DFT results

the NbVCO (11-20) surface (R3m) (4.6 Å film) was studied in DFT (PBEsol), where its electronic density of states near the Fermi level (within about 0.2 eV) equals 0.624 states/eV per atom.
the AuIn<sub>2</sub>Sn<sub>2</sub> (001) surface (C2/m) (19.1 Å film) was studied in revPBE, where its electronic density of states near the Fermi level (within about 0.2 eV) equals 0.493 states/eV per atom.
Within rev-vdW-DF2, a sheet of 1T-CrTe<sub>2</sub> (2 layers) is found to have an electronic density of states near the Fermi level (within about 0.2 eV) of 0.621 states/eV per atom, a spin polarization near the Fermi level of 49.24 % and a largest atomic spin magnetic moment of 2.670 Bohr magnetons.
A (100) film of FeCo<sub>2</sub>Ni<sub>2</sub> (about 11 Å thick (on the ordered crystal's own axes), with Pt for the outermost Co) was studied in DFT (PBE), where its electronic density of states near the Fermi level (within about 0.2 eV) equals 1.159 states/eV per atom, its spin polarization near the Fermi level equals -60.10 % and its largest atomic spin magnetic moment equals 2.743 Bohr magnetons.
MoReSe4 (Cm) was studied in rev-vdW-DF2, where its electronic density of states near the Fermi level (within about 0.2 eV) equals 0.434 states/eV per atom.
The (10-10) surface of HfZr2N3 (P-3m1) (11.1 Å film) was studied in DFT-LDA, where its electronic density of states near the Fermi level (within about 0.2 eV) equals 0.380 states/eV per atom.
Within r2SCAN meta-GGA, the RuRhAl<sub>2</sub> (110) surface (P4/mmm) (8.4 Å film) is found to have an electronic density of states near the Fermi level (within about 0.2 eV) of 0.536 states/eV per atom.
AlB2-type TaB<sub>2</sub> (P6/mmm) was studied in LDA+SOC, where its electronic density of states near the Fermi level (within about 0.2 eV) equals 0.320 states/eV per atom and its mean Fermi velocity ⟨v<sub>F</sub>⟩ equals 8.761 10⁵ m/s.
Within DFT (PBE), the (100) surface of Zn3Ge (I4/mmm) (8.1 Å film) (remark: doubtful) is found to have an electronic density of states near the Fermi level (within about 0.2 eV) of 0.370 states/eV per atom.
Within rev-vdW-DF2, TiSeTe (P3m1) is found to have an electronic density of states near the Fermi level (within about 0.2 eV) of 0.380 states/eV per atom and a mean Fermi velocity ⟨v<sub>F</sub>⟩ of 3.391 10⁵ m/s.
the hcp Fe (11-20) surface (P6<sub>3</sub>/mmc) (6.1 Å film) was studied in DFT (PBE) (remark: doubtful), where its electronic density of states near the Fermi level (within about 0.2 eV) equals 2.102 states/eV per atom.
Within r2SCAN meta-GGA, the Zr<sub>2</sub>Ni (101) surface (I4/mcm) (6.0 Å film) is found to have an electronic density of states near the Fermi level (within about 0.2 eV) of 1.109 states/eV per atom.
Within DFT (PBEsol), the (110) surface of TaVWSi6 (I4mm) (4.5 Å film) is found to have an electronic density of states near the Fermi level (within about 0.2 eV) of 0.663 states/eV per atom.
Ni2Ge (P63/mmc) was studied in DFT (PBEsol), where its electronic density of states near the Fermi level (within about 0.2 eV) equals 0.595 states/eV per atom.
MnNbSi<sub>2</sub> (P2<sub>1</sub>) was studied in DFT (PBEsol), where its electronic density of states near the Fermi level (within about 0.2 eV) equals 0.664 states/eV per atom, its spin polarization near the Fermi level equals 0.50 % and its largest atomic spin magnetic moment equals 1.078 Bohr magnetons.
the Sn<sub>2</sub>GePb (11-20) surface (P3m1) (9.0 Å film) was studied in DFT-LDA (remark: doubtful), where its electronic density of states near the Fermi level (within about 0.2 eV) equals 0.318 states/eV per atom.